When Y6BiO12 in R-3 (-1.5% biaxial strain in the (11-20) plane) is calculated with MACE-MPA-0 (machine-learned potential), the softest optical mode frequency at q = 0 (negative if unstable) is 107.1 cm^-1.